First-principles data

When an Al atom (in C6H14AlO2; bonded to 2 O, and to 3 O of the surface) of the adsorbed product of the step O-H* + Al(OiPr)3 → O-Al(OiPr)2* + iPrOH on hydroxylated α-Al2O3(0001), with 15.3 bridging OH per nm² (coverage 0.73 per nm²) is calculated with r2SCAN ΔSCF on r2SCAN+rVV10 geometries (remark: its lab check passed, but had no case like this; the product may have lower forms), the core-level Al 2p3/2 binding-energy shift (relative to the substrate's own line) is 0.37 eV, the initial-state part of the Al 2p3/2 shift (relative to the substrate's own line) is 0.09 eV and the final-state (screening) part of the Al 2p3/2 shift (relative to the substrate's own line) is 0.28 eV. We ran r2SCAN ΔSCF on r2SCAN+rVV10 geometries on a surface Al atom (bonded to F and 3 N; 1.7 Å below the adsorbate-free surface's top heavy atom; one of 2 alike) beside reacted GaMe3 (split into C2H6Ga (on Al and F) and CH3 (on Al)) on AlN(0001) with a 3:4 ratio of adsorbed F to top-layer Al (coverage 1.00 per nm²) (remark: its lab check passed, but had no case like this; the slab has an unscreened polarization field; the slab's own field lowers the top's lines by roughly 0.55 eV against the substrate's; other products may be lower) and found that its core-level Al 2p3/2 binding-energy shift (relative to the substrate's own line) is -0.52 eV and its initial-state part of the Al 2p3/2 shift (relative to the substrate's own line) is -0.94 eV.